Relaxed structures from a DFT study of these cases:
- an O vacancy with added N near the interface of amorphous HfO2 on amorphous In2O3
- an O vacancy near the interface of amorphous HfO2 on amorphous In2O3

They can include metastable forms and reference structures, such as a clean host or a free molecule. Learned potentials proposed many of the starting structures, and made any amorphous part.

A periodic cell (Hf40In52NO157, charge +3, net moment 2 μB), relaxed in HSE06:
250
Lattice="11 0 0 0 11 0 0 0 26.2338" pbc="T T T"
O 10.886 9.505 0.042
O 9.538 7.19 0.345
Hf 7.716 8.131 0.283
O 5.806 9.432 0.298
O 0.08 4.523 0.418
Hf 5.655 5.466 0.373
O 3.95 6.418 0.503
In 9.835 0.252 0.641
O 1.068 0.824 0.6
In 1.859 5.679 0.575
O 7.745 0.88 0.729
O 2.774 3.671 0.988
O 2.786 9.685 1.108
In 5.763 0.323 1.422
In 4.252 8.265 1.392
In 0.826 2.886 1.455
O 3.821 1.27 1.609
O 6.582 7.061 1.634
O 8.656 9.35 1.714
O 9.947 1.963 1.922
In 10.751 8.312 1.958
In 7.979 2.826 2.081
O 5.629 4.571 2.139
O 1.549 7.213 2.065
In 2.159 0.137 2.48
O 6.156 1.989 2.661
In 4.248 3.044 2.727
O 1.061 4.726 2.924
O 8.341 4.675 3.037
O 0.265 10.13 3.096
O 1.409 1.93 3.312
O 5.688 10.18 3.261
O 4.239 7.545 3.36
In 7.524 9.19 3.401
In 6.625 5.873 3.462
In 10.215 5.3 3.649
In 2.393 6.422 3.792
O 10.1 7.406 3.779
In 10.342 1.425 3.953
O 8.309 1.971 4.12
O 3.542 4.484 4.184
O 7.241 7.534 4.493
O 2.718 10.534 4.517
In 6.386 0.932 4.585
O 4.399 1.982 4.666
In 1.64 3.58 4.681
O 10.499 3.398 4.809
In 4.253 9.026 4.852
O 7.927 10.417 4.995
In 0.84 9.551 5.058
O 2.272 8.007 5.306
O 6.46 4.976 5.421
In 8.355 3.54 5.535
O 1.338 5.552 5.587
O 10.766 0.427 5.705
O 9.272 5.446 5.695
In 9.004 7.471 5.672
In 4.846 3.691 5.819
In 3.26 0.842 6.134
O 6.742 2.364 6.227
O 5.138 10.658 6.168
O 1.882 2.512 6.458
O 10.404 8.847 6.487
O 4.674 7.882 6.614
In 9.061 10.519 6.676
In 10.825 4.875 6.997
In 2.657 6.684 7.003
In 6.044 6.3 7.125
O 4.216 5.167 7.239
O 7.61 7.805 7.222
O 9.7 3.052 7.44
In 0.4 1.521 7.547
O 4.274 2.304 7.464
O 1.953 10.845 7.605
In 5.775 9.295 7.837
In 6.063 1.32 7.854
O 7.473 10.721 8.084
O 1.6 4.955 8.159
O 10.141 6.384 8.301
O 10.213 0.023 8.405
In 3.003 3.549 8.508
O 7.312 5.122 8.612
O 1.756 7.612 8.63
In 0.426 9.186 8.582
O 4.795 10.91 8.992
In 8.348 7.078 9.067
O 5.864 7.633 9.117
In 8.751 3.457 9.311
O 1.594 2.087 9.395
In 2.746 0.251 9.567
O 6.674 2.349 9.588
In 0.707 5.991 9.727
O 9.606 8.78 9.707
O 10.474 4.295 10.018
In 8.721 10.753 9.968
O 4.102 4.115 10.161
In 6.086 4.447 10.173
O 1.448 9.881 10.408
O 9.373 1.761 10.583
In 5.691 0.791 10.807
O 6.781 10.004 10.871
In 0.451 2.839 11.094
In 5.87 7.961 11.123
O 7.925 7.186 11.162
O 3.719 0.894 11.336
O 7.84 4.234 11.312
O 1.65 4.738 11.502
O 0.433 7.112 11.48
O 5.712 5.825 11.799
In 9.642 8.217 11.815
In 3.638 5.166 11.938
In 1.902 8.592 11.92
O 3.657 7.398 11.954
O 9.096 10.272 12.042
In 8.375 2.547 12.317
O 6.751 1.249 12.526
O 1.094 1.633 12.81
O 10.255 3.638 12.836
In 7.603 5.752 12.853
In 3.195 1.892 13.031
In 0.181 5.493 12.959
O 5.909 8.698 13.12
O 4.448 3.47 13.165
In 7.211 10.322 13.172
O 9.386 6.758 13.425
O 0.143 8.968 13.369
O 2.995 9.17 13.608
In 10.308 10.852 13.587
O 9.254 1.625 14
Hf 4.365 7.735 13.997
O 3.796 5.764 14.068
O 7.228 3.86 14.225
O 1.472 4.081 14.241
Hf 0.173 2.655 14.559
O 6.285 6.437 14.622
O 8.741 9.533 14.63
O 3.699 0.838 14.758
Hf 5.251 4.36 14.824
O 0.645 6.46 14.812
In 2.192 10.395 14.995
O 6.923 0.486 15.215
O 0.496 0.552 15.182
Hf 10.353 8.002 15.158
Hf 7.989 2.377 15.531
Hf 2.294 5.481 15.528
O 9.723 3.681 15.63
O 4.915 9.233 15.578
O 1.109 8.873 15.872
O 3.54 3.841 15.956
O 3.233 7.259 16.035
O 5.916 2.709 16.212
O 9.009 6.487 16.176
Hf 5.057 0.876 16.321
N 4.061 9.646 16.361
Hf 7.048 6.793 16.508
Hf 8.129 10.297 16.519
O 9.231 1 16.559
O 0.966 2.509 16.575
O 5.638 5.313 16.748
O 9.756 9.06 16.888
O 7.02 8.643 17.052
Hf 9.399 4.773 17.267
O 8.045 3.285 17.43
O 1.74 5.109 17.409
Hf 0.094 0.913 17.461
Hf 2.159 8.252 17.478
O 3.539 1.108 17.622
Hf 2.578 3.181 17.686
O 6.246 10.971 17.688
Hf 6.273 4.019 18.059
O 0.438 7.343 18.077
O 1.085 10.279 18.114
O 7.654 5.647 18.232
O 4.459 3.344 18.552
O 8.557 10.379 18.676
O 10.598 4.479 18.788
Hf 10.039 8.745 18.92
O 3.184 9.257 18.884
O 1.476 1.743 18.968
O 10.049 1.631 19.061
O 5.717 7.698 19.104
Hf 6.657 9.503 19.072
O 2.867 6.845 19.265
Hf 2.799 0.171 19.381
Hf 1.155 5.849 19.405
O 8.306 7.937 19.471
O 2.203 3.981 19.639
O 6.093 4.511 20.107
Hf 0.215 2.978 20.171
O 4.966 10.125 20.25
Hf 7.057 6.516 20.273
Hf 8.939 0.595 20.44
Hf 4.046 8.06 20.379
O 10.437 10.013 20.422
Hf 4.173 3.536 20.545
O 0.061 7.471 20.545
O 7.176 1.792 20.605
O 3.832 1.539 20.653
O 7.329 10.219 21
O 8.506 5.18 21.118
O 0.312 4.903 21.2
O 1.909 10.734 21.241
O 9.583 2.487 21.361
O 5.442 7.007 21.441
Hf 5.704 0.618 21.573
Hf 7.46 3.523 21.786
Hf 0.788 9.097 21.803
O 3.271 4.693 21.909
O 2.658 8.094 21.899
O 1.152 2.461 21.956
O 7.892 7.475 22.044
Hf 9.904 6.437 22.054
O 5.39 2.825 22.166
O 9.3 0.163 22.429
O 10.001 8.493 22.757
O 4.25 10.978 22.791
Hf 2.473 1.055 22.865
Hf 8.101 9.566 22.912
Hf 1.406 4.404 23
O 6.438 4.918 22.981
O 0.768 6.472 23.082
Hf 10.225 1.799 23.313
Hf 6.377 6.909 23.384
O 6.784 0.345 23.467
O 8.18 2.848 23.511
Hf 4.468 4.409 23.583
O 6.176 8.921 23.57
O 0.812 0.62 23.844
O 3.012 2.837 23.791
O 4.5 6.473 23.854
O 1.149 9.061 23.851
O 10.794 3.675 23.959
O 9.383 6.225 24.037
Hf 2.586 7.322 23.95
O 2.543 5.226 24.463
Hf 5.021 10.315 24.57
Hf 10.472 7.924 24.805
O 8.554 9.015 24.843
O 3.144 0.476 24.91
O 3.512 8.938 24.874
O 9.365 1.185 25.042
Hf 7.433 1.819 25.117
O 5.086 3.888 25.447
In 9.492 4.663 25.395
O 6.855 6.604 25.369
O 5.518 1.112 25.599
O 1.285 7.304 25.576
Hf 1.791 10.139 25.595
In 3.624 2.273 25.891
O 7.878 3.607 26.222

A periodic cell (Hf40In52NO157, charge +2, net moment 1 μB), relaxed in HSE06:
250
Lattice="11 0 0 0 11 0 0 0 26.2338" pbc="T T T"
O 10.896 9.504 0.043
Hf 7.721 8.135 0.285
O 5.818 9.448 0.282
O 0.055 4.521 0.424
Hf 5.581 5.504 0.369
O 9.538 7.201 0.36
O 3.889 6.459 0.541
In 9.848 0.245 0.626
O 1.085 0.832 0.58
In 1.818 5.687 0.637
O 7.759 0.853 0.718
O 2.767 3.67 0.994
O 2.791 9.688 1.108
In 5.769 0.337 1.398
In 0.82 2.879 1.438
In 4.287 8.299 1.424
O 3.821 1.271 1.598
O 6.516 7.128 1.654
O 8.653 9.343 1.729
O 9.947 1.954 1.906
In 10.726 8.331 1.965
In 7.983 2.831 2.051
O 5.606 4.602 2.128
O 1.508 7.237 2.107
In 2.156 0.14 2.469
O 6.152 2.01 2.634
In 4.236 3.057 2.708
O 1.054 4.743 2.909
O 8.332 4.693 2.999
O 0.246 10.159 3.103
O 5.675 10.193 3.239
O 1.405 1.936 3.301
O 4.212 7.569 3.391
In 7.498 9.187 3.401
In 6.62 5.881 3.451
In 10.201 5.311 3.636
In 2.377 6.446 3.812
O 10.072 7.416 3.787
In 10.333 1.418 3.934
O 8.299 1.98 4.099
O 3.526 4.493 4.179
O 7.22 7.535 4.502
O 2.701 10.546 4.513
In 6.375 0.945 4.561
O 4.394 1.991 4.647
In 1.62 3.592 4.668
O 10.481 3.402 4.776
In 4.232 9.041 4.879
O 7.906 10.425 4.989
In 0.825 9.574 5.068
O 2.251 8.028 5.332
O 6.452 4.978 5.411
In 8.353 3.534 5.532
O 1.314 5.563 5.582
O 10.738 0.441 5.704
O 9.26 5.447 5.688
In 8.99 7.474 5.677
In 4.831 3.703 5.805
In 3.244 0.86 6.122
O 6.732 2.362 6.213
O 5.118 10.665 6.163
O 1.861 2.521 6.441
O 10.384 8.86 6.49
O 4.659 7.892 6.638
In 9.035 10.527 6.678
In 10.801 4.895 7.01
In 2.641 6.693 7.012
In 6.037 6.306 7.118
O 4.204 5.18 7.225
O 7.595 7.816 7.219
O 4.256 2.323 7.449
O 9.676 3.064 7.426
In 0.381 1.531 7.539
O 1.933 10.858 7.585
In 6.04 1.326 7.84
In 5.76 9.3 7.861
O 1.589 4.972 8.148
O 7.45 10.73 8.087
O 10.112 6.405 8.31
O 10.188 0.038 8.406
In 2.99 3.563 8.512
O 7.293 5.131 8.601
O 1.733 7.624 8.629
In 0.394 9.192 8.588
O 4.769 10.92 8.976
In 8.307 7.097 9.085
O 5.883 7.642 9.141
In 8.725 3.458 9.312
O 1.574 2.1 9.372
In 2.721 0.263 9.553
O 6.646 2.362 9.569
In 0.695 5.997 9.728
O 9.576 8.8 9.713
O 10.473 4.286 9.974
In 8.69 10.767 9.984
O 4.074 4.16 10.154
In 6.064 4.46 10.166
O 1.432 9.89 10.394
O 9.338 1.773 10.586
In 5.665 0.803 10.799
O 6.733 10.008 10.87
In 0.427 2.85 11.085
O 7.907 7.209 11.184
In 5.824 7.971 11.165
O 3.692 0.942 11.301
O 7.833 4.247 11.291
O 1.649 4.757 11.496
O 0.42 7.12 11.463
O 5.711 5.835 11.772
In 9.627 8.229 11.822
In 1.889 8.604 11.918
In 3.637 5.227 11.956
O 3.666 7.442 11.958
O 9.042 10.283 12.06
In 8.343 2.572 12.34
O 6.719 1.269 12.508
O 1.083 1.674 12.773
O 10.241 3.664 12.828
In 7.594 5.761 12.849
In 3.169 1.959 12.993
In 0.197 5.506 12.96
O 4.444 3.518 13.13
O 5.895 8.726 13.174
In 7.178 10.349 13.193
O 0.117 8.97 13.309
O 9.395 6.747 13.427
O 2.965 9.204 13.6
In 10.272 10.835 13.612
O 9.249 1.626 13.987
O 3.829 5.812 14.094
Hf 4.34 7.825 14.108
O 7.237 3.812 14.203
O 1.479 4.096 14.251
Hf 0.16 2.675 14.536
O 6.358 6.413 14.599
O 3.66 0.929 14.712
O 8.769 9.483 14.651
Hf 5.26 4.314 14.829
O 0.683 6.473 14.791
In 2.198 10.466 14.986
O 0.488 0.596 15.144
Hf 10.343 7.977 15.139
O 6.971 0.448 15.172
Hf 7.966 2.335 15.547
Hf 2.324 5.495 15.545
O 9.711 3.658 15.632
O 4.81 9.454 15.59
O 1.048 8.905 15.769
O 3.544 3.852 15.945
O 3.262 7.31 16.018
O 5.914 2.667 16.197
O 9.075 6.452 16.202
Hf 5.043 0.664 16.261
Hf 7.098 6.758 16.473
N 3.882 9.831 16.464
Hf 8.154 10.257 16.536
O 9.251 0.954 16.554
O 0.967 2.529 16.571
O 5.668 5.307 16.72
O 9.786 9.009 16.932
O 7.006 8.589 17.059
Hf 9.402 4.719 17.285
Hf 2.202 8.465 17.34
Hf 0.147 0.93 17.432
O 8.056 3.231 17.45
O 1.78 5.112 17.431
O 6.362 10.958 17.629
O 3.669 1.227 17.694
Hf 2.619 3.135 17.691
O 1.413 10.411 17.842
Hf 6.276 3.991 18.033
O 0.624 7.422 18.136
O 7.658 5.614 18.219
O 4.439 3.486 18.572
O 8.565 10.319 18.702
O 10.616 4.462 18.796
Hf 10.04 8.652 18.944
O 10.072 1.602 19.046
O 1.497 1.691 18.965
O 3.014 9.066 19.149
Hf 6.628 9.537 19.069
O 5.708 7.749 19.224
Hf 2.93 0.138 19.352
Hf 1.204 5.818 19.392
O 8.34 7.858 19.489
O 3.076 6.407 19.58
O 2.167 3.899 19.657
O 4.964 10.448 19.991
O 6.147 4.484 20.114
Hf 0.251 2.944 20.162
Hf 7.067 6.484 20.288
O 10.533 9.997 20.329
Hf 8.951 0.573 20.407
Hf 4.152 3.601 20.549
Hf 3.995 7.82 20.464
O 7.217 1.781 20.58
O 0.093 7.438 20.565
O 3.765 1.618 20.724
O 7.275 10.194 21.003
O 8.525 5.17 21.139
O 0.335 4.886 21.212
O 1.949 10.724 21.242
O 9.598 2.464 21.346
Hf 5.683 0.685 21.52
O 5.47 6.877 21.518
Hf 7.49 3.505 21.777
Hf 0.827 9.097 21.796
O 1.137 2.44 21.982
O 3.271 4.696 21.961
O 2.658 8.047 21.992
O 5.423 2.816 22.148
Hf 9.931 6.425 22.053
O 7.902 7.469 22.05
O 9.33 0.117 22.373
O 10.02 8.49 22.74
O 4.288 10.932 22.745
Hf 2.507 1.039 22.826
Hf 8.089 9.55 22.899
Hf 1.407 4.388 23.019
O 6.478 4.86 23.048
O 0.743 6.433 23.145
Hf 10.253 1.765 23.28
Hf 6.439 6.856 23.421
O 6.814 0.31 23.479
O 8.214 2.802 23.495
Hf 4.487 4.39 23.61
O 6.182 8.871 23.584
O 0.843 0.579 23.818
O 3.036 2.817 23.798
O 1.15 9.026 23.869
O 10.801 3.632 23.976
O 9.346 6.22 24.039
O 4.551 6.438 23.951
Hf 2.6 7.29 24.012
O 2.55 5.203 24.486
Hf 5.041 10.3 24.547
Hf 10.475 7.906 24.8
O 8.556 8.992 24.836
O 3.171 0.453 24.877
O 3.522 8.925 24.885
O 9.388 1.117 25.006
Hf 7.462 1.764 25.086
In 9.485 4.631 25.366
O 6.881 6.572 25.423
O 5.061 3.891 25.491
O 5.526 1.111 25.579
O 1.276 7.29 25.609
Hf 1.803 10.133 25.572
In 3.613 2.256 25.883
O 7.91 3.545 26.196

A periodic cell (Hf40In52NO157, charge +1), relaxed in HSE06:
250
Lattice="11 0 0 0 11 0 0 0 26.2338" pbc="T T T"
O 10.882 9.49 0.036
Hf 5.521 5.529 0.338
O 9.518 7.172 0.312
Hf 7.714 8.129 0.255
O 5.812 9.466 0.279
O 10.995 4.527 0.412
O 3.829 6.481 0.548
In 9.84 0.231 0.627
O 1.067 0.835 0.573
O 7.749 0.839 0.731
In 1.764 5.683 0.657
O 2.722 3.669 0.996
O 2.77 9.692 1.128
In 5.746 0.351 1.393
In 0.776 2.882 1.416
In 4.286 8.314 1.423
O 3.797 1.28 1.604
O 6.464 7.171 1.647
O 8.647 9.32 1.716
O 9.92 1.949 1.907
In 10.704 8.333 1.938
In 7.964 2.848 2.032
O 5.568 4.631 2.106
O 1.472 7.243 2.119
In 2.13 0.153 2.468
O 6.131 2.033 2.622
In 4.213 3.078 2.692
O 1.019 4.749 2.895
O 8.299 4.711 2.988
O 0.218 10.169 3.094
O 5.653 10.21 3.235
O 1.371 1.947 3.293
In 6.582 5.902 3.432
O 4.189 7.583 3.396
In 7.472 9.195 3.377
In 10.17 5.322 3.623
In 2.356 6.46 3.813
O 10.046 7.425 3.773
In 10.302 1.434 3.934
O 8.27 2.006 4.098
O 3.499 4.506 4.169
O 7.195 7.549 4.488
O 2.673 10.56 4.516
In 6.355 0.961 4.555
O 4.372 2.008 4.64
In 1.593 3.602 4.654
O 10.454 3.418 4.777
In 4.21 9.057 4.88
O 7.895 10.441 4.961
In 0.794 9.582 5.052
O 2.227 8.044 5.333
O 6.426 4.995 5.402
In 8.318 3.557 5.53
O 1.295 5.574 5.574
O 10.714 0.457 5.701
O 9.235 5.462 5.681
In 8.967 7.489 5.66
In 4.808 3.718 5.798
In 3.22 0.876 6.12
O 6.702 2.377 6.215
O 5.091 10.681 6.157
O 1.835 2.533 6.429
O 10.361 8.876 6.477
O 4.64 7.909 6.638
In 9.011 10.538 6.666
In 10.778 4.906 7.001
In 2.622 6.711 7.008
In 6.018 6.321 7.128
O 4.181 5.196 7.211
O 7.585 7.827 7.209
O 9.656 3.079 7.432
In 0.355 1.548 7.535
O 4.229 2.337 7.45
O 1.91 10.878 7.598
In 6.015 1.342 7.85
In 5.744 9.317 7.865
O 1.568 4.992 8.141
O 7.427 10.746 8.057
O 10.106 6.427 8.292
O 10.161 0.056 8.401
In 2.971 3.586 8.515
O 7.281 5.138 8.597
O 1.722 7.653 8.624
In 0.387 9.225 8.592
O 4.748 10.929 8.984
In 8.305 7.112 9.075
O 5.877 7.646 9.122
In 8.705 3.456 9.328
O 1.544 2.128 9.366
In 2.704 0.295 9.56
O 6.633 2.363 9.577
In 0.679 6.021 9.718
O 9.584 8.812 9.714
O 10.443 4.323 9.976
In 8.671 10.769 9.989
O 4.058 4.218 10.132
In 6.054 4.459 10.168
O 1.411 9.929 10.418
O 9.341 1.779 10.61
In 5.66 0.784 10.83
O 6.762 10.011 10.802
In 0.386 2.871 11.073
In 5.825 7.984 11.15
O 7.917 7.225 11.165
O 3.677 1.022 11.28
O 7.828 4.232 11.292
O 1.648 4.745 11.497
O 0.442 7.133 11.455
O 5.726 5.85 11.743
In 9.639 8.23 11.834
O 3.69 7.479 11.896
In 1.91 8.607 11.912
In 3.643 5.281 11.952
O 9.075 10.289 12.077
In 8.329 2.579 12.397
O 6.75 1.225 12.508
O 1.01 1.593 12.728
O 10.251 3.65 12.841
In 7.609 5.777 12.817
In 3.127 2.028 12.982
In 0.204 5.495 12.957
O 4.454 3.557 13.081
O 5.916 8.755 13.131
O 0.12 8.997 13.305
In 7.262 10.334 13.266
In 10.546 10.982 13.344
O 9.424 6.719 13.391
O 2.956 9.213 13.598
O 9.285 1.579 14.005
O 3.852 5.855 14.079
Hf 4.374 7.908 14.139
O 7.261 3.752 14.187
O 1.524 4.024 14.233
O 6.412 6.405 14.547
O 3.703 1.004 14.635
Hf 0.15 2.668 14.588
O 8.693 9.32 14.714
Hf 5.284 4.295 14.8
O 0.704 6.446 14.769
O 0.536 0.578 15.139
Hf 10.382 8.015 15.149
In 2.293 10.471 15.073
O 7.006 0.418 15.161
Hf 2.357 5.501 15.526
O 4.871 9.444 15.535
Hf 7.97 2.283 15.582
O 9.712 3.646 15.654
O 1.08 8.864 15.794
O 3.572 3.85 15.92
O 3.314 7.28 16.046
Hf 5.007 0.572 16.2
O 5.935 2.669 16.184
O 9.102 6.45 16.2
Hf 7.126 6.78 16.418
N 3.845 9.841 16.496
Hf 8.18 10.184 16.541
O 9.254 0.901 16.602
O 0.948 2.514 16.589
O 5.699 5.325 16.668
O 9.831 8.995 16.982
O 7.021 8.553 17.193
Hf 9.401 4.731 17.298
Hf 2.329 8.493 17.346
Hf 0.162 0.885 17.441
O 1.824 5.091 17.415
O 8.066 3.234 17.473
O 6.438 0.049 17.575
O 3.644 1.223 17.646
Hf 2.633 3.109 17.665
O 1.416 10.362 17.929
Hf 6.263 3.986 17.988
O 0.732 7.4 18.141
O 7.628 5.647 18.198
O 4.441 3.483 18.562
O 10.642 4.449 18.777
O 8.527 10.137 18.809
O 1.492 1.677 18.957
Hf 10.194 8.595 18.983
O 10.073 1.544 19.053
Hf 6.518 9.699 19.05
O 3.096 9.006 19.251
Hf 2.931 0.131 19.351
Hf 1.27 5.8 19.373
O 5.853 7.852 19.423
O 2.165 3.868 19.647
O 3.193 6.268 19.622
O 8.963 7.314 19.793
O 4.948 10.677 19.909
Hf 0.242 2.93 20.148
O 6.181 4.466 20.083
Hf 7.134 6.417 20.259
Hf 8.947 0.53 20.423
O 10.56 9.987 20.367
Hf 4.13 3.655 20.536
Hf 4.033 7.697 20.55
O 7.228 1.773 20.6
O 0.422 7.495 20.609
O 3.704 1.684 20.766
O 7.195 10.213 21.016
O 0.315 4.921 21.17
O 1.984 10.735 21.232
O 9.603 2.446 21.34
O 8.481 5.135 21.256
Hf 5.646 0.754 21.527
O 5.489 6.662 21.546
Hf 7.479 3.48 21.816
Hf 0.894 9.115 21.817
Hf 9.911 6.538 21.879
O 1.117 2.467 21.987
O 3.23 4.692 21.984
O 7.838 7.54 22.028
O 5.406 2.834 22.138
O 2.768 8.04 22.084
O 9.282 0.117 22.381
O 10.021 8.52 22.681
O 4.281 10.929 22.739
Hf 2.507 1.066 22.813
Hf 8.036 9.543 22.893
Hf 1.345 4.437 23.006
O 6.482 4.78 23.172
O 0.677 6.456 23.166
Hf 10.247 1.758 23.273
Hf 6.488 6.792 23.418
O 6.791 0.289 23.512
O 8.226 2.751 23.502
Hf 4.459 4.384 23.627
O 6.149 8.823 23.615
O 0.835 0.551 23.771
O 3.035 2.807 23.822
O 9.269 6.24 23.931
O 1.158 9.001 23.888
O 10.782 3.624 23.984
O 4.582 6.414 24.029
Hf 2.618 7.281 24.063
O 2.518 5.204 24.478
Hf 5.031 10.291 24.546
Hf 10.464 7.86 24.733
O 8.553 8.975 24.811
O 3.154 0.438 24.874
O 3.516 8.914 24.939
O 9.391 1.09 25.01
Hf 7.464 1.738 25.097
In 9.44 4.672 25.31
O 6.895 6.543 25.444
O 5.003 3.889 25.524
O 5.51 1.115 25.584
O 1.244 7.276 25.622
Hf 1.79 10.119 25.577
In 3.581 2.245 25.885
O 7.91 3.528 26.177

A periodic cell (Hf40In52NO157, net moment 1 μB), relaxed in HSE06:
250
Lattice="11 0 0 0 11 0 0 0 26.2338" pbc="T T T"
O 10.881 9.507 0.043
Hf 7.709 8.148 0.243
Hf 5.52 5.546 0.322
O 9.51 7.175 0.299
O 5.813 9.49 0.28
O 10.982 4.545 0.417
O 3.827 6.498 0.539
In 9.832 0.243 0.629
O 1.064 0.853 0.579
In 1.761 5.693 0.643
O 7.744 0.858 0.738
O 2.712 3.685 0.996
O 2.767 9.707 1.135
In 5.738 0.372 1.394
In 0.767 2.899 1.421
In 4.288 8.33 1.414
O 3.789 1.3 1.607
O 6.462 7.195 1.643
O 8.654 9.332 1.703
O 9.915 1.961 1.911
In 10.709 8.339 1.929
In 7.959 2.867 2.029
O 5.564 4.65 2.094
O 1.473 7.242 2.115
In 2.127 0.169 2.471
O 6.127 2.05 2.625
In 4.211 3.098 2.688
O 1.018 4.747 2.896
O 8.298 4.733 2.974
O 0.224 10.168 3.092
O 5.647 10.218 3.225
O 1.363 1.955 3.298
In 6.577 5.92 3.422
O 4.194 7.591 3.384
In 7.47 9.206 3.356
In 10.172 5.319 3.618
In 2.362 6.466 3.808
O 10.049 7.42 3.754
In 10.292 1.444 3.936
O 8.266 2.034 4.095
O 3.497 4.527 4.162
In 6.354 0.973 4.549
O 7.203 7.566 4.475
O 2.679 10.568 4.512
O 4.356 2.031 4.627
In 1.597 3.607 4.657
O 10.458 3.424 4.78
In 4.225 9.07 4.866
O 7.928 10.467 4.912
In 0.809 9.587 5.049
O 2.239 8.045 5.322
O 6.428 5.017 5.387
In 8.316 3.571 5.539
O 1.298 5.575 5.573
In 8.98 7.492 5.635
O 10.725 0.461 5.693
O 9.244 5.465 5.683
In 4.814 3.733 5.789
In 3.228 0.88 6.115
O 5.111 10.715 6.12
O 6.691 2.405 6.197
O 1.833 2.537 6.438
O 10.376 8.871 6.455
O 4.666 7.939 6.608
In 9.025 10.528 6.638
In 10.786 4.896 7.006
In 2.631 6.712 6.999
In 6.022 6.334 7.123
O 4.186 5.208 7.198
O 7.622 7.829 7.196
O 4.236 2.343 7.427
O 9.662 3.063 7.427
In 0.354 1.535 7.538
O 1.909 10.87 7.586
In 6.015 1.333 7.816
In 5.783 9.318 7.87
O 7.435 10.759 7.974
O 1.578 4.987 8.141
O 10.146 6.424 8.288
O 10.165 0.034 8.393
In 2.949 3.552 8.495
O 7.305 5.095 8.565
O 1.738 7.648 8.61
In 0.405 9.211 8.599
O 4.722 10.92 8.924
In 8.338 7.082 9.044
O 5.859 7.574 9.033
In 8.716 3.41 9.335
O 1.538 2.1 9.369
In 2.697 0.268 9.561
O 6.65 2.311 9.555
In 0.706 6.01 9.732
O 9.619 8.793 9.707
O 10.448 4.307 9.959
In 8.686 10.737 9.983
O 4.049 4.115 10.117
In 6.044 4.392 10.101
O 1.425 9.903 10.445
O 6.775 9.93 10.546
O 9.357 1.738 10.624
In 5.682 0.678 10.783
In 5.785 7.925 11.048
In 0.386 2.869 11.087
O 7.937 7.202 11.101
O 3.709 0.931 11.28
O 7.812 4.152 11.273
O 1.64 4.721 11.492
O 0.475 7.123 11.467
O 5.723 5.806 11.626
O 3.673 7.411 11.693
In 9.669 8.21 11.819
In 3.646 5.259 11.901
In 1.977 8.578 11.947
O 9.054 10.238 12.099
In 8.303 2.51 12.42
O 6.778 1.081 12.455
O 1.045 1.593 12.726
In 7.638 5.754 12.687
O 10.235 3.627 12.84
In 3.172 1.965 12.964
In 0.202 5.482 12.976
O 5.918 8.728 12.961
O 4.438 3.538 13.057
O 9.43 6.707 13.345
O 0.161 9.001 13.318
In 7.264 10.251 13.348
In 10.573 10.978 13.325
O 3.111 9.113 13.64
O 9.305 1.538 14.025
O 3.853 5.834 14.059
O 7.224 3.527 14.155
Hf 4.554 7.786 14.202
O 1.479 4.049 14.251
O 6.449 6.116 14.377
O 3.8 0.933 14.608
Hf 0.139 2.662 14.605
Hf 5.315 4.265 14.759
O 0.688 6.46 14.789
O 8.666 9.272 14.758
In 2.349 10.406 15.033
O 0.594 0.561 15.125
O 6.956 0.398 15.192
Hf 10.39 8.03 15.188
Hf 2.361 5.52 15.523
Hf 7.973 2.268 15.619
O 5.785 8.382 15.589
O 9.687 3.661 15.661
O 1.107 8.874 15.809
O 3.554 3.847 15.912
O 3.274 7.282 16.088
O 5.918 2.679 16.246
O 9.047 6.548 16.167
Hf 4.996 0.694 16.288
Hf 6.976 6.953 16.31
O 9.231 0.89 16.621
O 0.923 2.498 16.595
O 5.678 5.385 16.608
Hf 8.154 10.155 16.578
N 3.73 9.986 16.66
O 9.917 9.143 16.995
Hf 9.338 4.833 17.265
O 1.798 5.106 17.408
Hf 2.321 8.507 17.381
Hf 0.133 0.858 17.455
O 8.028 3.306 17.468
O 7.376 8.494 17.56
O 6.407 10.978 17.574
O 3.634 1.265 17.659
Hf 2.584 3.156 17.661
Hf 6.233 4.077 17.974
O 0.677 7.421 18.141
O 1.323 10.335 18.058
O 7.576 5.713 18.211
O 4.403 3.537 18.548
O 10.591 4.501 18.749
O 8.559 10.257 18.87
O 1.481 1.694 18.955
Hf 10.179 8.665 18.99
O 10.065 1.581 19.062
Hf 6.563 9.7 19.107
O 3.057 8.996 19.322
Hf 2.897 0.123 19.373
Hf 1.219 5.834 19.366
O 5.795 7.896 19.488
O 2.119 3.898 19.647
O 3.162 6.258 19.621
O 9.006 7.328 19.853
O 4.933 10.719 19.889
Hf 0.217 2.969 20.129
O 6.153 4.496 20.073
Hf 7.133 6.446 20.214
O 10.55 10.016 20.42
Hf 8.943 0.586 20.455
Hf 4.098 3.703 20.521
O 7.213 1.81 20.618
O 0.442 7.533 20.62
Hf 4.006 7.672 20.576
O 3.685 1.722 20.759
O 7.173 10.263 21.056
O 0.276 4.964 21.163
O 9.592 2.497 21.349
O 8.433 5.181 21.279
O 1.987 10.764 21.25
Hf 5.604 0.798 21.491
O 5.485 6.626 21.555
Hf 7.45 3.518 21.829
Hf 0.889 9.138 21.828
Hf 9.882 6.591 21.858
O 1.097 2.506 21.987
O 3.199 4.726 21.987
O 7.816 7.605 22.021
O 5.375 2.884 22.124
O 2.771 8.058 22.122
O 9.271 0.161 22.415
O 10.015 8.554 22.692
O 4.285 10.978 22.748
Hf 2.494 1.106 22.818
Hf 8.024 9.581 22.913
Hf 1.315 4.485 23
O 6.475 4.783 23.222
O 0.651 6.493 23.178
Hf 10.239 1.802 23.282
Hf 6.493 6.805 23.397
O 8.209 2.767 23.502
O 6.798 0.302 23.569
Hf 4.441 4.412 23.621
O 6.142 8.836 23.64
O 0.828 0.592 23.78
O 3.026 2.833 23.828
O 9.233 6.279 23.921
O 1.154 9.032 23.901
O 10.761 3.673 23.989
O 4.579 6.436 24.037
Hf 2.621 7.309 24.082
O 2.498 5.23 24.482
Hf 5.035 10.323 24.549
Hf 10.46 7.879 24.725
O 8.562 9.013 24.825
O 3.147 0.46 24.877
O 9.398 1.144 25.033
O 3.515 8.94 24.955
Hf 7.46 1.759 25.101
In 9.419 4.725 25.323
O 6.892 6.566 25.438
O 4.98 3.912 25.522
O 5.498 1.149 25.6
O 1.235 7.3 25.63
Hf 1.788 10.142 25.585
In 3.573 2.267 25.886
O 7.892 3.565 26.183
